K3Li2IO6 (C2/m) was studied in r²SCAN + spin-orbit coupling, where its SOC-induced valence-band spin splitting equals 0.00 meV, its valence-band spin-splitting strength α_v equals 0.00 eV Å, its spin splitting of the conduction band equals 0.00 meV and its SOC-induced spin-splitting parameter α (conduction band) equals 0.00 eV Å.
Within HSE06, K3InBi2 (Ibam) is found to have a computed smallest direct gap of 0.74 eV, a computed energy gap including spin-orbit interaction of 0.15 eV and a computed minimum direct band gap with spin-orbit coupling of 0.15 eV.
Within r²SCAN, K2(H6TeO6)(NO3)2·2H2O (P21/c) is found to have a rigidity modulus of 11.3 GPa, an E-modulus of 29.2 GPa, a ν of 0.29, a ρ_calc of 2.44 g/cc, a bulk modulus B of 21.8 GPa and a universal anisotropy index (5G_V/G_R + K_V/K_R − 6) of 1.7.
Within r²SCAN+U+rVV10, RbCu2MoBr8 (P-1) is found to have a nearest-neighbour Cu–Br distance of 2.43 Å, a nearest-neighbour Mo–Br distance of 2.60 Å and a nearest-neighbour Rb–Br distance of 3.54 Å.
Within r²SCAN, the 119Sn Mössbauer spectrum of Pd5AuSn4 (Immm) is found to have a ⟨δ⟩ relative to CaSnO3 or SnO2 of 1.95 mm/s.
Ir2ZrSn (P63/mmc) was studied in r²SCAN, where its computed energy gap including spin-orbit interaction equals 0.00 eV.
Within r²SCAN, AcURu2 (R-3m) is found to have a ΔH_f of -0.4 eV atom⁻¹.
Cs3Zr7BCl20 (R-3c) was studied in r²SCAN+rVV10, where its conduction-band density-of-states effective mass equals 13 m_e, its N_C (300 K) equals 1.2e+21 per cm³, its ΔE to next CB equals 0.00 eV, its effective mass of a hole (m*_h) equals 7.7 m_e, its m*_DOS,h equals 6.7 m_e and its N_V (300 K) equals 4.4e+20 per cm³.